Task: estimate the r2SCAN+rVV10 result for Hf2ZnN(0001) surface (P6_3/mmc).
Answer: specific surface energy 1.97 J/m²

Task: estimate the DFT-r2SCAN result for ErNiSi3 (Cmmm).
Answer: theoretical density 6.47 g/cc, formation energy ΔEcp relative to the most competing phases -16 meV per atom and total DOS at the Fermi energy 0.24 per eV per atom

Task: estimate the r2SCAN+rVV10 result for In5Te3(001) surface (Cmcm) (remark: perhaps lowered by a distortion).
Answer: specific surface energy 0.35 J/m²

Task: estimate the DFT-HSE06 result for CuHg2BSe4 (I-4).
Answer: V/N 22.5 Å^3/atom